First-principles data

slab model of the tetragonal Hf0.5Zr0.5O2 (101) surface (P42/nmc, free-standing, 6 cation layers), (hkl) relative to a 3.6 Å × 3.6 Å × 5.2 Å cell, planes alternately Hf and Zr, adsorbate-free, 2 Nd on Hf sites with 1 V_O per 45 Å² cell, dopants one cation layer below the surface by one-shot HSE06 on r2SCAN+rVV10 orbitals and geometries (remark: the same calculation in r2SCAN+rVV10 missed its lab check; the doped film is only metastable; includes the doped film's leaving its phase with the dopants in the middle) → segregation energy from the film's middle (negative if favorable) -0.023 eV per Nd